C4H7N3O (No. 14)
functional: r2SCAN+rVV10 shifted to the HSE06 gap
photon energy hν at the 1 per micron onset of direct absorption: 6.51 eV
computed absorption onset relative to the band gap: 0.14 eV
photon energy hν at the 10 per micron onset of direct absorption: 6.82 eV
α_direct at λ = 589 nm: 0.00 per μm
ideal solar cell efficiency for a 0.5 μm thick absorber with direct absorption only: 0.0 %